crystal & theory & remark & sum of migration energy along [1-10] and any defect formation energy [eV] & sum of migration energy along [22-1] and any defect formation energy [eV] & activation energy in the easiest direction minus the bulk value [eV] & activation energy in the easiest direction minus the bulk value, plus the segregation energy [eV] \\
\hline
B transport along the Σ9 (114)[1-10] symmetric tilt GB in bcc Mo & DFT-PBEsol & the same calculation in r2SCAN missed its lab check & 1.93 & 3.62 & 0.69 & -2.78 \\